Calculations on Zr3TaNi2 (No. 42) with r²SCAN yield a ratio of absorption cross-section to particle volume for a small sphere suspended in water at wavelengths of 400 to 700 nm of 15 μm²/μm³ and a ratio of absorption cross-section to particle volume for a small sphere suspended in water at wavelengths of 700 to 1350 nm of 3.5 μm²/μm³.
Calculations on Ca2Cu4AgGe3 (P-4m2) with r²SCAN yield a ratio of absorption cross-section to particle volume for a small sphere suspended in water at wavelengths of 400 to 700 nm of 26 μm²/μm³ and a ratio of absorption cross-section to particle volume for a small sphere suspended in water at wavelengths of 700 to 1350 nm of 5.9 μm²/μm³.
Calculations on Sc2Pt2Al3Ge (No. 8) with r²SCAN yield a ratio of absorption cross-section to particle volume for a small sphere suspended in water at wavelengths of 400 to 700 nm of 14 μm²/μm³ and a ratio of absorption cross-section to particle volume for a small sphere suspended in water at wavelengths of 700 to 1350 nm of 4.4 μm²/μm³.
With r²SCAN, we obtain for Zr2Pd3Cu (No. 99) a ratio of absorption cross-section to particle volume for a small sphere suspended in water at wavelengths of 400 to 700 nm of 10 μm²/μm³ and a ratio of absorption cross-section to particle volume for a small sphere suspended in water at wavelengths of 700 to 1350 nm of 8.8 μm²/μm³.
With r²SCAN, we obtain for Nb8Ga (Fmmm) a ratio of absorption cross-section to particle volume for a small sphere suspended in water at wavelengths of 400 to 700 nm of 14 μm²/μm³ and a ratio of absorption cross-section to particle volume for a small sphere suspended in water at wavelengths of 700 to 1350 nm of 2.8 μm²/μm³.
Calculations on Ni2PdGe4 (No. 166) with r²SCAN yield a ratio of absorption cross-section to particle volume for a small sphere suspended in water at wavelengths of 400 to 700 nm of 14 μm²/μm³ and a ratio of absorption cross-section to particle volume for a small sphere suspended in water at wavelengths of 700 to 1350 nm of 5.0 μm²/μm³.
With r²SCAN, we obtain for ScTi5Fe6 (Immm) a ratio of absorption cross-section to particle volume for a small sphere suspended in water at wavelengths of 400 to 700 nm of 6.9 μm²/μm³ and a ratio of absorption cross-section to particle volume for a small sphere suspended in water at wavelengths of 700 to 1350 nm of 2.3 μm²/μm³.
With r²SCAN+U, we obtain for Sr2NiRuO6 (No. 225) a ratio of absorption cross-section to particle volume for a small sphere suspended in water at wavelengths of 400 to 700 nm of 19 μm²/μm³ and a ratio of absorption cross-section to particle volume for a small sphere suspended in water at wavelengths of 700 to 1350 nm of 1.6 μm²/μm³.
With r²SCAN, we obtain for La3PtZn3 (Imm2) a ratio of absorption cross-section to particle volume for a small sphere suspended in water at wavelengths of 400 to 700 nm of 26 μm²/μm³ and a ratio of absorption cross-section to particle volume for a small sphere suspended in water at wavelengths of 700 to 1350 nm of 4.8 μm²/μm³.
Calculations on Ca2Cu4ZnGa3 (No. 115) with r²SCAN yield a ratio of absorption cross-section to particle volume for a small sphere suspended in water at wavelengths of 400 to 700 nm of 28 μm²/μm³ and a ratio of absorption cross-section to particle volume for a small sphere suspended in water at wavelengths of 700 to 1350 nm of 3.4 μm²/μm³.
Calculations on Mg5CuZn4 (No. 123) with r²SCAN yield a ratio of absorption cross-section to particle volume for a small sphere suspended in water at wavelengths of 400 to 700 nm of 8.0 μm²/μm³ and a ratio of absorption cross-section to particle volume for a small sphere suspended in water at wavelengths of 700 to 1350 nm of 1.2 μm²/μm³.
Calculations on Rb3Cu2F6 (I4/mmm) with r²SCAN+U yield a ratio of absorption cross-section to particle volume for a small sphere suspended in water at wavelengths of 400 to 700 nm of 1.4 μm²/μm³ and a ratio of absorption cross-section to particle volume for a small sphere suspended in water at wavelengths of 700 to 1350 nm of 1.1 μm²/μm³.
Calculations on Zr2Ni4ZnAl (No. 164) with r²SCAN yield a ratio of absorption cross-section to particle volume for a small sphere suspended in water at wavelengths of 400 to 700 nm of 15 μm²/μm³ and a ratio of absorption cross-section to particle volume for a small sphere suspended in water at wavelengths of 700 to 1350 nm of 6.7 μm²/μm³.
With r²SCAN, we obtain for Sc2RuZn (No. 225) a ratio of absorption cross-section to particle volume for a small sphere suspended in water at wavelengths of 400 to 700 nm of 16 μm²/μm³ and a ratio of absorption cross-section to particle volume for a small sphere suspended in water at wavelengths of 700 to 1350 nm of 8.2 μm²/μm³.
With r²SCAN, we obtain for La3Au2Zn2Si4 (No. 71) a ratio of absorption cross-section to particle volume for a small sphere suspended in water at wavelengths of 400 to 700 nm of 13 μm²/μm³ and a ratio of absorption cross-section to particle volume for a small sphere suspended in water at wavelengths of 700 to 1350 nm of 5.2 μm²/μm³.
With r²SCAN, we obtain for LiPd2Au5 (No. 139) a ratio of absorption cross-section to particle volume for a small sphere suspended in water at wavelengths of 400 to 700 nm of 24 μm²/μm³ and a ratio of absorption cross-section to particle volume for a small sphere suspended in water at wavelengths of 700 to 1350 nm of 4.8 μm²/μm³.
Calculations on Y2CoCu (No. 38) with r²SCAN yield a ratio of absorption cross-section to particle volume for a small sphere suspended in water at wavelengths of 400 to 700 nm of 20 μm²/μm³ and a ratio of absorption cross-section to particle volume for a small sphere suspended in water at wavelengths of 700 to 1350 nm of 5.8 μm²/μm³.
With r²SCAN, we obtain for MgGaAl6 (No. 38) a ratio of absorption cross-section to particle volume for a small sphere suspended in water at wavelengths of 400 to 700 nm of 2.9 μm²/μm³ and a ratio of absorption cross-section to particle volume for a small sphere suspended in water at wavelengths of 700 to 1350 nm of 1.1 μm²/μm³.
With r²SCAN, we obtain for TmPtP (No. 187) a ratio of absorption cross-section to particle volume for a small sphere suspended in water at wavelengths of 400 to 700 nm of 17 μm²/μm³ and a ratio of absorption cross-section to particle volume for a small sphere suspended in water at wavelengths of 700 to 1350 nm of 9.4 μm²/μm³.
With r²SCAN, we obtain for Pt3GeSi2 (No. 11) a ratio of absorption cross-section to particle volume for a small sphere suspended in water at wavelengths of 400 to 700 nm of 13 μm²/μm³ and a ratio of absorption cross-section to particle volume for a small sphere suspended in water at wavelengths of 700 to 1350 nm of 5.8 μm²/μm³.
With r²SCAN, we obtain for Cr2FeNi9 (No. 123) a ratio of absorption cross-section to particle volume for a small sphere suspended in water at wavelengths of 400 to 700 nm of 11 μm²/μm³ and a ratio of absorption cross-section to particle volume for a small sphere suspended in water at wavelengths of 700 to 1350 nm of 3.5 μm²/μm³.
Calculations on CaIn6Ga (P4/mmm) with r²SCAN yield a ratio of absorption cross-section to particle volume for a small sphere suspended in water at wavelengths of 400 to 700 nm of 6.4 μm²/μm³ and a ratio of absorption cross-section to particle volume for a small sphere suspended in water at wavelengths of 700 to 1350 nm of 1.5 μm²/μm³.
With r²SCAN, we obtain for HfPd5P (P4/mmm) a ratio of absorption cross-section to particle volume for a small sphere suspended in water at wavelengths of 400 to 700 nm of 12 μm²/μm³ and a ratio of absorption cross-section to particle volume for a small sphere suspended in water at wavelengths of 700 to 1350 nm of 3.1 μm²/μm³.
Calculations on SrCu2Zn5 (No. 71) with r²SCAN yield a ratio of absorption cross-section to particle volume for a small sphere suspended in water at wavelengths of 400 to 700 nm of 19 μm²/μm³ and a ratio of absorption cross-section to particle volume for a small sphere suspended in water at wavelengths of 700 to 1350 nm of 2.2 μm²/μm³.
Calculations on Mg4Zn (I4/m) with r²SCAN yield a ratio of absorption cross-section to particle volume for a small sphere suspended in water at wavelengths of 400 to 700 nm of 4.5 μm²/μm³ and a ratio of absorption cross-section to particle volume for a small sphere suspended in water at wavelengths of 700 to 1350 nm of 1.1 μm²/μm³.
With r²SCAN, we obtain for Ti2Rh5Ga (No. 55) a ratio of absorption cross-section to particle volume for a small sphere suspended in water at wavelengths of 400 to 700 nm of 6.3 μm²/μm³ and a ratio of absorption cross-section to particle volume for a small sphere suspended in water at wavelengths of 700 to 1350 nm of 3.2 μm²/μm³.
Calculations on Pt12AgSn3 (No. 123) with r²SCAN yield a ratio of absorption cross-section to particle volume for a small sphere suspended in water at wavelengths of 400 to 700 nm of 12 μm²/μm³ and a ratio of absorption cross-section to particle volume for a small sphere suspended in water at wavelengths of 700 to 1350 nm of 2.8 μm²/μm³.
Calculations on CoIr2Zn (No. 160) with r²SCAN yield a ratio of absorption cross-section to particle volume for a small sphere suspended in water at wavelengths of 400 to 700 nm of 12 μm²/μm³ and a ratio of absorption cross-section to particle volume for a small sphere suspended in water at wavelengths of 700 to 1350 nm of 3.6 μm²/μm³.
Calculations on ZrIrB4 (No. 55) with r²SCAN yield a ratio of absorption cross-section to particle volume for a small sphere suspended in water at wavelengths of 400 to 700 nm of 15 μm²/μm³ and a ratio of absorption cross-section to particle volume for a small sphere suspended in water at wavelengths of 700 to 1350 nm of 5.2 μm²/μm³.
With r²SCAN, we obtain for NiInGe (No. 216) a ratio of absorption cross-section to particle volume for a small sphere suspended in water at wavelengths of 400 to 700 nm of 12 μm²/μm³ and a ratio of absorption cross-section to particle volume for a small sphere suspended in water at wavelengths of 700 to 1350 nm of 7.3 μm²/μm³.
With r²SCAN, we obtain for ordered BaPd2Sn0.5Ge1.5 (No. 115) a ratio of absorption cross-section to particle volume for a small sphere suspended in water at wavelengths of 400 to 700 nm of 33 μm²/μm³ and a ratio of absorption cross-section to particle volume for a small sphere suspended in water at wavelengths of 700 to 1350 nm of 4.9 μm²/μm³.
With r²SCAN, we obtain for Sc3PdAl3Sn2 (No. 189) a ratio of absorption cross-section to particle volume for a small sphere suspended in water at wavelengths of 400 to 700 nm of 13 μm²/μm³ and a ratio of absorption cross-section to particle volume for a small sphere suspended in water at wavelengths of 700 to 1350 nm of 4.5 μm²/μm³.